Computed values

At the r2SCAN+rVV10 level, FrMgSb in P4/nmm shows an average volume per atom of 36.8 Å3/atom.

At the r2SCAN+rVV10 level, USnBr6 in #2 shows a theoretical Eg of 1.06 eV.

According to DFT-r2SCAN, Pd4Pt4In in #139 has an Im ε_inter at ħω = 0.5 eV of 120, an Im ε_inter at ħω = 0.75 eV of 72, an Im ε_inter at ħω = 1 eV of 50, an Im ε_inter at ħω = 1.25 eV of 35, an Im ε_inter at ħω = 1.5 eV of 26 and an Im ε_inter at ħω = 2 eV of 18.

According to r2SCAN+U, BiFeO3 in #167 has a modulus of the Fe atomic spin moment with SO coupling of 3.94 μ_B.